First-principles data

DFT-r2SCAN run on La4Si2O7Se3 [I4_1/amd] finished: static permittivity = 17.9
r2SCAN and HSE06 run on LiSr3IrO6 [C2/c] finished: static permittivity = 13.7
r2SCAN+U and PBEsol+U run on CoAl4B2O10 [P21/c] finished: static permittivity = 9.3
DFT-r2SCAN run on Y2Zr2O5Se2 [I4/mmm] finished: static permittivity = 17.4
r2SCAN+U and HSE06 run on MnCrNbO6 [P4_2nm] finished: static permittivity = 24.4
r2SCAN and r2SCAN+rVV10 run on rubidium germanium triiodide (RbGeI3) [P2_12_12_1] finished: static permittivity = 24.1
DFT-r2SCAN run on MgAl6O10 [Cm] finished: static permittivity = 8.4 [observed: Mg0.4Al2.4O4 (alloy, spinel, Fd-3m): static permittivity = 7.5 (ceramic, microwave frequency)]
r2SCAN+U+rVV10 and HSE06 run on VRe2O9 [Cmc2_1] finished: static permittivity = 5.8
DFT-r2SCAN run on WO2(TeO3) [Cc] finished: static permittivity = 18.8
r2SCAN and r2SCAN+rVV10 run on HfP2Se6 [R3] finished: static permittivity = 9.9
r2SCAN+U and HSE06 run on Y2AlVO6 [P2_1/c] finished: static permittivity = 17.5
r2SCAN+rVV10 and HSE06 run on Pb2Cu(OH)4Cl2 [P4mm] finished: static permittivity = 13.3
DFT-r2SCAN run on RbSF5 [Pnma] finished: static permittivity = 6.6
r2SCAN+rVV10 and PBEsol+U run on BiMnIn2S6 [P2_1/m] finished: static permittivity = 24.4
r2SCAN and r2SCAN+rVV10 run on Au2O(SeO3)2 [Pba2] finished: static permittivity = 7.3
r2SCAN and r2SCAN+rVV10 run on anti-Ruddlesden-Popper Ca4Sb2O [I4/mmm] finished: static permittivity = 21.9
r2SCAN and r2SCAN+rVV10 run on RbAgHfTe3 [P21/m] finished: static permittivity = 16.4
r2SCAN and HSE06 run on Sr2Fe2OS2F2 [I4/mmm] finished: static permittivity = 16.1
r2SCAN and HSE06 run on Cu2Ti3O8 [C2/m] finished: static permittivity = 38.5
DFT-r2SCAN run on ZnBeSe2 [Cm] finished: static permittivity = 8.5
r2SCAN+U and HSE06 run on Lu2Mn2O7 [Fd-3m] finished: static permittivity = 20.1
DFT-r2SCAN run on CdAl4As4Se [R3m] finished: static permittivity = 10.3
r2SCAN+U+rVV10 and HSE06 run on Mn3Sb2O4I4 [Cmce] finished: static permittivity = 11.9
DFT-r2SCAN run on BaSi2B2O8 [Pnma] finished: static permittivity = 7.1